hybrid DFT (HSE06) gives the (Li(Ga) + S(O)) complex in β-Ga2O3 (charge -1, spin 1/2, on the Ga site with 4 O at a mean 1.84 Å and the O site with 3 Ga at a mean 1.91 Å, about Cs symmetry, nucleus: Ga with 4 O at 1.79 to 1.88 Å, 3.36 Å from the atom with the most spin, mean of 2 alike) (remark: this charge is never the stable one; the isotropic part lacks core polarization) a smallest-magnitude principal value of the ⁶⁹Ga hyperfine tensor of -9.05 MHz, an intermediate-magnitude principal value of the ⁶⁹Ga hyperfine tensor of -9.78 MHz and a principal value of A(⁶⁹Ga) with the greatest magnitude of -10.1 MHz.
hybrid DFT (HSE06) predicts that the (P(N) + N(i)) complex in wurtzite GaN (P63mc) (charge 0, spin 1/2, about Cs symmetry, nucleus: Ga with 4 N at 1.93 to 1.96 Å, 5.07 Å from the atom with the most spin, mean of 2 alike) (remark: the isotropic part lacks core polarization) has a smallest-magnitude principal value of the ⁶⁹Ga hyperfine tensor of 21.8 MHz, an intermediate-magnitude principal value of the ⁶⁹Ga hyperfine tensor of 21.9 MHz and a principal value of A(⁶⁹Ga) with the greatest magnitude of 27.6 MHz.
hybrid DFT (HSE06) predicts that the (Te(As) + Vac(Ga)) complex in ZB GaAs (charge -1, spin 1/2, about Cs symmetry, nucleus: Ga with 4 As at 2.44 to 2.49 Å, 5.95 Å from the atom with the most spin, mean of 2 alike) (remark: sensitive to the k-mesh; the isotropic part lacks core polarization) has a smallest-magnitude principal value of the ⁶⁹Ga hyperfine tensor of 24.3 MHz, an intermediate-magnitude principal value of the ⁶⁹Ga hyperfine tensor of 24.9 MHz and a principal value of A(⁶⁹Ga) with the greatest magnitude of 42.3 MHz.